First-principles data

Compound  Space group  Case  Method  Remark  WF shift vs. the pristine surface [eV]
cubic Cu  Fm3̄m  Ru solute atom at the (100) surface, (9 1̄ 1) vicinal slab, no reconstruction, steps ∥ [011], terraces 11.4 Å across, 1 step-bound Ru adatom/7.6 Å of step  PBEsol  converged only to about 0.04 eV  -0.09
hexagonal Ru  P6₃/mmc  Ag solute atom at the (0001) surface, Ag adatom attached to the close-packed A step (square microfacet), one per 8.1 Å of step, unreconstructed vicinal (011̄9) surface, alternating A and B steps, mean terrace width 10.5 Å  PBEsol  converged only to about 0.04 eV  -0.10
cubic Mo  Im3̄m  In solute atom at the (110) surface, unreconstructed vicinal (5 4 1̄) surface, steps along [11̄1], terrace width 11.5 Å, one In per 8.1 Å of step length, In substituting for a step-edge Mo atom  PBEsol  converged only to about 0.04 eV  0.02
Pt  Fm-3m  adsorbed atomic S on the (111) surface, unreconstructed, with the A step (close-packed, with a square microfacet), on the vicinal (557) surface with terraces 13.6 Å wide, one S per 8.3 Å of step, with S at the step, in an fcc hollow, bonded to 1 Pt of the step's edge and 2 Pt of the terrace  PBEsol  converged only to about 0.04 eV  -0.13
cubic Ni  Fm3̄m  Ag solute atom at the (111) surface, substitutional Ag on an edge Ni site of the {100}-microfaceted (A) step of unreconstructed (557), terrace width 12.0 Å, Ag spacing 7.3 Å along the step  PBEsol  converged only to about 0.04 eV  -0.06